First-principles data

NiFe3 (Cmmm, #65), (010)-oriented surface, 7.8 Å thick by optB86b-vdW => WF 5.00 eV